Simulation summary

Q: What does r2SCAN give for CaCd2 in P63/mmc?
A: The solar absorptivity of a planar surface is 28 %, the Q<sub>LSP</sub> (−ε′/ε″) at 250 nm is 0.67, the reflectance R at λ = 250 nm is 49 % and the visible light transmittance of a film 10 nm thick is 30 %.

Q: What does r2SCAN give for BaGa<sub>4</sub> in I4/mmm?
A: The solar absorptivity of a planar surface is 38 %, the Q<sub>LSP</sub> (−ε′/ε″) at 532 nm is 0.03, the reflectance R at λ = 532 nm is 58 %, the visible light transmittance of a film 10 nm thick is 17 % and the reflectance difference between polarizations at 532 nm is 2 points.

Task: estimate the r2SCAN result for Ba2Mg2Hg in I4/mmm.
Answer: solar absorptivity of a planar surface 30 %, Q<sub>LSP</sub> (−ε′/ε″) at 555 nm 1.29, reflectance R at λ = 555 nm 67 %, visible light transmittance of a film 10 nm thick 51 %, reflectance difference between polarizations at 555 nm 36 points and intermediate-to-maximum principal plasma frequency ratio 1

Task: estimate the r2SCAN result for TiAl<sub>3</sub>C in P4/mmm.
Answer: solar absorptivity of a planar surface 25 %, Q<sub>LSP</sub> (−ε′/ε″) at 532 nm 0.90, reflectance R at λ = 532 nm 77 %, visible light transmittance of a film 10 nm thick 10 %, reflectance difference between polarizations at 532 nm 3 points and intermediate-to-maximum principal plasma frequency ratio 1

Task: estimate the r2SCAN+rVV10 result for LiZrRuRh in F-43m.
Answer: solar absorptivity of a planar surface 35 %, Q<sub>LSP</sub> (−ε′/ε″) at 633 nm 1.06, reflectance R at λ = 633 nm 71 %, visible light transmittance of a film 10 nm thick 35 %, reflectance difference between polarizations at 633 nm 0 points and average interband ε<sub>2</sub> from 800 to 2500 nm 52.4

Q: What does r2SCAN give for Nb<sub>4</sub>Mo<sub>11</sub> in I4/m?
A: The solar absorptivity of a planar surface is 33 %, the Q<sub>LSP</sub> (−ε′/ε″) at 633 nm is 0.06, the reflectance R at λ = 633 nm is 59 %, the visible light transmittance of a film 10 nm thick is 15 %, the reflectance difference between polarizations at 633 nm is 1 points and the intermediate-to-maximum principal plasma frequency ratio is 1.

Task: estimate the r2SCAN result for CsPt<sub>4</sub>Si<sub>4</sub> in I422.
Answer: solar absorptivity of a planar surface 61 %, Q<sub>LSP</sub> (−ε′/ε″) at 633 nm 0.00, reflectance R at λ = 633 nm 40 % and visible light transmittance of a film 10 nm thick 31 %

Task: estimate the r2SCAN result for BaGe3 in I4/mmm.
Answer: solar absorptivity of a planar surface 38 %, Q<sub>LSP</sub> (−ε′/ε″) at 633 nm 0.14, reflectance R at λ = 633 nm 60 %, visible light transmittance of a film 10 nm thick 29 %, reflectance difference between polarizations at 633 nm 25 points and intermediate-to-maximum principal plasma frequency ratio 1

Q: What does r2SCAN give for ScTaC2 in R-3m?
A: The solar absorptivity of a planar surface is 51 %, the Q<sub>LSP</sub> (−ε′/ε″) at 633 nm is 0.00, the reflectance R at λ = 633 nm is 45 %, the visible light transmittance of a film 10 nm thick is 31 %, the reflectance difference between polarizations at 633 nm is 4 points and the intermediate-to-maximum principal plasma frequency ratio is 1.

Q: What does r2SCAN give for NbC in P63/mmc?
A: The solar absorptivity of a planar surface is 47 %, the Q<sub>LSP</sub> (−ε′/ε″) at 633 nm is 0.00, the reflectance R at λ = 633 nm is 47 %, the reflectance difference between polarizations at 633 nm is 7 points and the intermediate-to-maximum principal plasma frequency ratio is 0.67.

Q: What does r2SCAN+rVV10 give for BaPdBi<sub>2</sub> in P4/nmm?
A: The solar absorptivity of a planar surface is 43 %, the Q<sub>LSP</sub> (−ε′/ε″) at 633 nm is 0.36 and the reflectance R at λ = 633 nm is 50 %.

Task: estimate the r2SCAN result for Y<sub>2</sub>PdGe<sub>3</sub> in P6/mmm.
Answer: solar absorptivity of a planar surface 50 %, Q<sub>LSP</sub> (−ε′/ε″) at 633 nm 0.00, reflectance R at λ = 633 nm 51 %, visible light transmittance of a film 10 nm thick 21 %, reflectance difference between polarizations at 633 nm 14 points and intermediate-to-maximum principal plasma frequency ratio 0.98

Q: What does r2SCAN give for Li<sub>3</sub>Tl<sub>5</sub>Sb in P6<sub>3</sub>/mcm?
A: The solar absorptivity of a planar surface is 28 %, the Q<sub>LSP</sub> (−ε′/ε″) at 300 nm is 1.66, the reflectance R at λ = 300 nm is 70 %, the visible light transmittance of a film 10 nm thick is 20 %, the reflectance difference between polarizations at 300 nm is 14 points and the intermediate-to-maximum principal plasma frequency ratio is 0.79.

Task: estimate the r2SCAN result for CuIr<sub>2</sub>Te<sub>4</sub> in P2/m.
Answer: solar absorptivity of a planar surface 49 %, visible light transmittance of a film 200 nm thick 0.0 % and intermediate-to-maximum principal plasma frequency ratio 0.96

Q: What does r2SCAN give for MgRhSn in F-43m?
A: The solar absorptivity of a planar surface is 28 %, the Q<sub>LSP</sub> (−ε′/ε″) at 633 nm is 0.82, the reflectance R at λ = 633 nm is 63 %, the visible light transmittance of a film 10 nm thick is 39 %, the reflectance difference between polarizations at 633 nm is 0 points and the color coordinate difference a* − b* is -5.

Q: What does r2SCAN give for Th<sub>3</sub>TlC in Pm-3m?
A: The solar absorptivity of a planar surface is 40 %, the Q<sub>LSP</sub> (−ε′/ε″) at 450 nm is 0.30, the reflectance R at λ = 450 nm is 55 % and the reflectance difference between polarizations at 450 nm is 0 points.

Q: What does r2SCAN+rVV10 give for Nb<sub>5</sub>Te<sub>4</sub> in I4/m?
A: The solar absorptivity of a planar surface is 47 % and the color coordinate difference a* − b* is -4.

Task: estimate the r2SCAN result for HfMo2 in P63/mmc.
Answer: solar absorptivity of a planar surface 36 %, Q<sub>LSP</sub> (−ε′/ε″) at 450 nm 0.07, reflectance R at λ = 450 nm 58 % and reflectance difference between polarizations at 450 nm 0 points

Q: What does r2SCAN give for CaSn<sub>2</sub> in Cmcm?
A: The solar absorptivity of a planar surface is 25 %, the Q<sub>LSP</sub> (−ε′/ε″) at 250 nm is 0.67, the reflectance R at λ = 250 nm is 51 % and the visible light transmittance of a film 10 nm thick is 35 %.

Q: What does r2SCAN give for Ti<sub>2</sub>Nb<sub>3</sub> in I4/mmm?
A: The solar absorptivity of a planar surface is 31 %, the Q<sub>LSP</sub> (−ε′/ε″) at 633 nm is 0.44, the reflectance R at λ = 633 nm is 56 % and the T<sub>vis</sub> (10 nm film) is 29 %.

Q: What does r2SCAN+rVV10 give for BaTl<sub>4</sub>Pb<sub>4</sub> in I4/mmm?
A: The solar absorptivity of a planar surface is 28 %, the Q<sub>LSP</sub> (−ε′/ε″) at 633 nm is 0.54, the reflectance R at λ = 633 nm is 71 %, the visible light transmittance of a film 10 nm thick is 15 %, the reflectance difference between polarizations at 633 nm is 3 points and the intermediate-to-maximum principal plasma frequency ratio is 0.75.

Q: What does r2SCAN give for YGaC<sub>3</sub> in P6/mmm?
A: The solar absorptivity of a planar surface is 45 %, the Q<sub>LSP</sub> (−ε′/ε″) at 532 nm is 0.07, the reflectance R at λ = 532 nm is 49 %, the visible light transmittance of a film 10 nm thick is 28 % and the reflectance difference between polarizations at 532 nm is 13 points.

Task: estimate the r2SCAN result for YNi2Zn in Fm-3m.
Answer: solar absorptivity of a planar surface 33 %, Q<sub>LSP</sub> (−ε′/ε″) at 633 nm 0.31, reflectance R at λ = 633 nm 56 %, visible light transmittance of a film 10 nm thick 27 %, reflectance difference between polarizations at 633 nm 0 points and average interband ε<sub>2</sub> from 800 to 2500 nm 19.7

Task: estimate the r2SCAN result for marcasite-type nickel diantimonide.
Answer: solar absorptivity of a planar surface 39 %, Q<sub>LSP</sub> (−ε′/ε″) at 633 nm 0.00, reflectance R at λ = 633 nm 62 %, visible light transmittance of a film 10 nm thick 12 %, reflectance difference between polarizations at 633 nm 4 points and average interband ε<sub>2</sub> from 800 to 2500 nm 23.9

Task: estimate the r2SCAN+rVV10 result for Li<sub>5</sub>Hg<sub>2</sub>Bi<sub>5</sub> in P4/mmm.
Answer: solar absorptivity of a planar surface 28 %, Q<sub>LSP</sub> (−ε′/ε″) at 633 nm 1.20, reflectance R at λ = 633 nm 66 %, visible light transmittance of a film 10 nm thick 35 % and reflectance difference between polarizations at 633 nm 49 points

Q: What does r2SCAN give for pyrite-type palladium diantimonide?
A: The solar absorptivity of a planar surface is 38 %, the Q<sub>LSP</sub> (−ε′/ε″) at 633 nm is 0.00, the reflectance R at λ = 633 nm is 64 %, the visible light transmittance of a film 10 nm thick is 13 %, the reflectance difference between polarizations at 633 nm is 0 points and the average interband ε<sub>2</sub> from 800 to 2500 nm is 39.1.

Q: What does r2SCAN+rVV10 give for KNa<sub>2</sub>Li<sub>2</sub>Bi<sub>4</sub> in Cm?
A: The solar absorptivity of a planar surface is 57 %, the Q<sub>LSP</sub> (−ε′/ε″) at 555 nm is 0.04, the reflectance R at λ = 555 nm is 41 %, the visible light transmittance of a film 10 nm thick is 42 % and the reflectance difference between polarizations at 555 nm is 45 points.

Q: What does r2SCAN give for ThNi2P2 in Pnma?
A: The solar absorptivity of a planar surface is 49 %, the Q<sub>LSP</sub> (−ε′/ε″) at 633 nm is 0.00, the reflectance R at λ = 633 nm is 43 %, the visible light transmittance of a film 10 nm thick is 31 %, the reflectance difference between polarizations at 633 nm is 10 points and the intermediate-to-maximum principal plasma frequency ratio is 0.87.

Task: estimate the r2SCAN result for YBi2Te in Cmcm.
Answer: solar absorptivity of a planar surface 44 %, Q<sub>LSP</sub> (−ε′/ε″) at 633 nm 0.07, reflectance R at λ = 633 nm 60 % and visible light transmittance of a film 10 nm thick 21 %

Task: estimate the r2SCAN result for ScPtGe in Pnma.
Answer: solar absorptivity of a planar surface 49 %, Q<sub>LSP</sub> (−ε′/ε″) at 633 nm 0.00 and reflectance R at λ = 633 nm 44 %

Task: estimate the r2SCAN+rVV10 result for Pt<sub>4</sub>CuBi<sub>4</sub> in P-6m2.
Answer: solar absorptivity of a planar surface 30 %

Task: estimate the r2SCAN+rVV10 result for Mg<sub>2</sub>PdIn<sub>2</sub> in P4/mmm.
Answer: solar absorptivity of a planar surface 16 %, Q<sub>LSP</sub> (−ε′/ε″) at 633 nm 1.90, reflectance R at λ = 633 nm 85 %, visible light transmittance of a film 10 nm thick 20 %, reflectance difference between polarizations at 633 nm 2 points and intermediate-to-maximum principal plasma frequency ratio 1